Calculated properties

Compound  Space group  System  Theory  Remark  Result
InPt7  Fm-3m  germanium at the indium position (Ge(In)), substituted fraction x = 1/4  r2SCAN meta-GGA  -  a 7.933 Å; mean dopant–neighbour distance over the 12 closest atoms 2.780 Å; volume change per atom -0.710 %
SrCaAg2  P4/mmm  (110) surface, 5.3 Å film  HSE06 hybrid DFT  -  density of states N(E) averaged over approximately E_F ± 0.2 eV 0.706 states/eV per atom
PbSnSi4Ge6  C2  -  DFT (PBEsol)  -  Voigt–Reuss–Hill shear modulus 44.47 GPa; VRH Young's modulus 109.5 GPa; largest normal-mode wavenumber at the simulation cell's Brillouin-zone center 397.3 1/cm; SnSi2Ge3–PbSi2Ge3 mixing energy (C2221 endmembers as reference) 0.816 meV/atom; Poisson's ratio from the Hill-averaged bulk and shear moduli 0.232; longitudinal wave speed c_L in a polycrystal 5.006 km s⁻¹
YLa4Mg3  P4/mmm  -  HSEsol  -  theoretical VBM–CBM gap 0.00 eV
InSbS3  C2/m  two-dimensional structure, 1-layer-thick film  r2SCAN+D3(BJ)  -  electron affinity (EA) 4.51 eV
AlNb5(010) surface  Cmmm  13.6 Å slab  r2SCAN+SOC  -  density of states N(E) averaged over approximately E_F ± 0.2 eV 0.955 states/eV per atom
W3Nb(110) surface  Fm-3m  6.7 Å slab  DFT (PBEsol)  -  E_vac − E_F 4.83 eV
TaCo4Al3  I4/mmm  (100) surface, 8.2 Å film  HSE06 hybrid DFT  doubtful  E_vac − E_F 4.57 eV
Mo2MgSi2(100) surface  P4/mbm  13.2 Å slab  HSE06 hybrid DFT  -  density of states N(E) averaged over approximately E_F ± 0.2 eV 0.368 states/eV per atom
PtSeTe  P3m1  neutral tellurium vacancy defect (Vac(Te)) (site 4 of 4), supercell size: 36 atoms  WC  -  density of states N(E) averaged over approximately E_F ± 0.4 eV 0.369 states/eV per atom
MoInO4  Cmmm  -  r2SCAN+rVV10  -  mean atomic volume 11.9 Å^3/atom
Pb2SeTe  R3m  antimony at the selenium position (Sb(Se)), substituted fraction x = 1/7  DFT (PBEsol)  -  substitution energy E_sub 1.52 eV
Ti5Si3N  P63/mcm  -  r2SCAN+D3(BJ)-ATM  -  density of states N(E) averaged over approximately E_F ± 0.4 eV 0.494 states/eV per atom
Nb5Te4  I4/m  -  r2SCAN+SOC  -  density of states N(E) averaged over approximately E_F ± 0.4 eV 0.609 states/eV per atom
HfCu2Se2Te(110) surface  C2/m  11.5 Å slab  r2SCAN+rVV10  -  ionization energy 5.49 eV
La2AsN  P4/mmm  -  DFT (PBEsol)  -  theoretical VBM–CBM gap 0.00 eV